Formula & Space group & Method & Remark & Enthalpy of mixing ΔH$_{mix}$ from the Cc end members IO$_{2}$F and NbO$_{2}$F [meV/atom] \\
\hline
NbIO4F2 & P1 & SevenNet-0+D3(BJ) (machine-learned potential) & doubtful: the cell and its end members may not have kept one structure & 1.471 \\